Computed values

Crystal	Symmetry	System	Theory	Remark	Isotropic hyperfine parameter a for zirconium-91 [MHz]
monoclinic zirconium oxide	-	(Ta(Zr) + C(O)) complex, charge 0, spin 1/2, on the O site with 4 Zr at a mean 2.21 Å, about C1 symmetry, nucleus: Zr with 6 O at 2.04 to 2.31 Å and 1 C at 2.25 Å, 2.25 Å from the atom with the most spin	PBEsol on HSE06 geometries	hardly checked against measurements for such a metal; this charge is never the stable one; the isotropic part is numerically unsure by about 3 MHz; the isotropic part lacks core polarization	-24.4
HfZrO4	Pc	N on O's site next to Si on Hf's site, polar orthorhombic phase, Hf and Zr in alternate (001) planes, charge +2, spin 1/2, on the O site with 2 Hf and 2 Zr at a mean 2.19 Å, about C1 symmetry, nucleus: Zr with 6 O at 2.00 to 2.17 Å and 1 N at 2.39 Å, 2.39 Å from the atom with the most spin	r²SCAN on HSE06 geometries	the isotropic part is numerically unsure by about 3 MHz; the isotropic part lacks core polarization; in a test radical the isotropic part was over 25% off the all-electron value	5.15